crystal & functional & remark & valence offset (film less substrate) [eV] & conduction offset (film less substrate) [eV] \\
\hline
Fd-3m Gd$_{2}$Sn$_{2}$O$_{7}$(110)/Fm-3m CaF$_{2}$(110) junction & r2SCAN+rVV10 with HSE06 band edges & 4f levels left out & 2.32 & -2.61 \\
I-42m Cu$_{2}$ZnSiTe$_{4}$(001)/Fm-3m MgO(100) junction & r2SCAN+rVV10 with HSE06 band edges & - & 2.68 & -3.14 \\
F-43m ZnSe(110)/P-4m2 InGaP$_{2}$(112) [zincblende (110)] junction, fit 2 & r2SCAN+rVV10 & not checked against measurements & -0.46 & -0.07 \\
P-3m1 ZrS$_{2}$(0001)/P2$_{1}$/c Ag$_{2}$SiS$_{3}$(10-1) junction & r2SCAN+rVV10 with HSE06 band edges & - & -0.71 & -1.55 \\